Compound	Space group	System	Functional	Remark	Result
Y2NbVO8	I-4m2	+1% biaxial strain in the (110) plane, other dimensions held	HSE06	-	mean distance to the nearest neighbour 1.861 Å; shortest distance from Nb to its first shell of neighbours 1.835 Å; longest distance from Nb to its first shell of neighbours 1.835 Å
Al2Mg2Se5	#164	under +3% shear between [1-100] and [0001]	HSE06+D3	-	mean distance to the nearest neighbour 2.450 Å; shortest distance from Al to its first shell of neighbours 2.281 Å; longest distance from Al to its first shell of neighbours 2.465 Å
IrRhMnHf	#111	lattice fixed to that of HfMnRhFe	PBEsol	-	mean distance to the nearest neighbour 2.613 Å; mean distance from the Ir site to its 14 nearest neighbours 2.809 Å
PtCr	#51	biaxially strained by -3% in the (001) plane, cell otherwise fixed	r2SCAN	-	mean distance to the nearest neighbour 2.625 Å; shortest distance from Pt to its first shell of neighbours 2.625 Å; longest distance from Pt to its first shell of neighbours 2.749 Å
Hg2Zn2SSe3	#156	lattice fixed to that of Cd2Hg2SSe3	PBEsol	-	mean distance to the nearest neighbour 2.545 Å; mean distance from the Zn site to its 4 nearest neighbours 2.562 Å
BiAuCs2	#63	biaxially strained by +3% in the (100) plane, cell otherwise fixed	HSE06	-	mean distance to the nearest neighbour 3.279 Å; shortest distance from Bi to its first shell of neighbours 2.760 Å; longest distance from Bi to its first shell of neighbours 2.760 Å
Sr3LaRuZnO8	Amm2	+1.6% biaxial strain in the (100) plane, other dimensions held	r2SCAN	-	mean distance to the nearest neighbour 2.136 Å; shortest distance from O to its first shell of neighbours 1.930 Å; longest distance from O to its first shell of neighbours 2.416 Å
CoMn5	#189	under +4.5% shear between [0001] and [11-20]	r2SCAN	-	mean distance to the nearest neighbour 2.372 Å; shortest distance from Co to its first shell of neighbours 2.376 Å; longest distance from Co to its first shell of neighbours 2.466 Å
PbGa4Zn3Sr2	#115	+1.6% [110] uniaxial strain, lateral dimensions fixed	r2SCAN	-	mean distance to the nearest neighbour 2.759 Å; shortest distance from Sr to its first shell of neighbours 3.373 Å; longest distance from Sr to its first shell of neighbours 3.992 Å
AlTeS	P21/c	on the lattice of InTeS	r2SCAN	-	mean distance to the nearest neighbour 2.469 Å; mean distance from the Al site to its 5 nearest neighbours 2.620 Å
cubic Hf3N4	I-43d	+2.4% uniaxial strain along [111], other dimensions held	HSE06	-	mean distance to the nearest neighbour 2.190 Å; shortest distance from Hf to its first shell of neighbours 2.189 Å; longest distance from Hf to its first shell of neighbours 2.540 Å
HfZrTaS6	-	sheet, -1.2% biaxial strain in its plane	r2SCAN	-	mean distance to the nearest neighbour 2.493 Å; height between the outermost atoms 3.006 Å; shortest distance from Zr to its first shell of neighbours 2.541 Å; longest distance from Zr to its first shell of neighbours 2.570 Å
ordered VS0.8Se1.2	#156	-3.6% [1-100] uniaxial strain, lateral dimensions fixed	r2SCAN+D3(BJ)	-	mean distance to the nearest neighbour 2.367 Å; shortest distance from Se to its first shell of neighbours 2.427 Å; longest distance from Se to its first shell of neighbours 2.472 Å
NiCo6In	P4/mmm	on the lattice of NiCo6Al	PBEsol	-	mean distance to the nearest neighbour 2.400 Å; mean distance from the In site to its 12 nearest neighbours 2.534 Å
AlRhRu	#63	lattice fixed to that of RuCoAl	PBEsol	-	mean distance to the nearest neighbour 2.468 Å; mean distance from the Rh site to its 14 nearest neighbours 2.699 Å
NiIr7	#225	+3% [110] uniaxial strain, lateral dimensions fixed	PBEsol	-	mean distance to the nearest neighbour 2.690 Å; shortest distance from Ni to its first shell of neighbours 2.690 Å; longest distance from Ni to its first shell of neighbours 2.770 Å
2H-niobium disulphide	-	+2% [11-20] uniaxial strain, lateral dimensions fixed	r2SCAN+D3(BJ)	-	mean distance to the nearest neighbour 2.472 Å; shortest distance from S to its first shell of neighbours 2.472 Å; longest distance from S to its first shell of neighbours 2.482 Å
Zr3C4	#71	lattice fixed to that of Zr3B4	r2SCAN	-	mean distance to the nearest neighbour 1.999 Å; mean distance from the C site to its first shell of neighbours 2.191 Å
Sc3BN4	#187	-	r2SCAN	-	mean distance to the nearest neighbour 1.835 Å; lattice constant a 3.751 Å; mean distance from the Sc site to its first shell of neighbours 2.137 Å
In2Sb2Al3As7	#160	lattice fixed to that of In2Ga2Al3As7	r2SCAN	-	mean distance to the nearest neighbour 2.451 Å; mean distance from the Sb site to its 4 nearest neighbours 2.688 Å
TiGeO4	#82	-	HSE06	doubtful: two programs disagree under PBEsol	mean distance to the nearest neighbour 1.742 Å; lattice constant a 5.635 Å
RuCo2Ni	Cm	+1.5% shear strain between [100] and [010]	PBEsol	-	mean distance to the nearest neighbour 2.460 Å; shortest distance from Ru to its first shell of neighbours 2.490 Å; longest distance from Ru to its first shell of neighbours 2.554 Å
baddeleyite-type titania	-	lattice fixed to that of VO2	r2SCAN	-	mean distance to the nearest neighbour 1.910 Å; mean distance from the Ti site to its 7 nearest neighbours 1.991 Å
GaNiPtRh	#216	biaxially strained by +2.25% in the (110) plane, cell otherwise fixed	PBEsol	-	mean distance to the nearest neighbour 2.592 Å; shortest distance from Rh to its first shell of neighbours 2.590 Å; longest distance from Rh to its first shell of neighbours 2.638 Å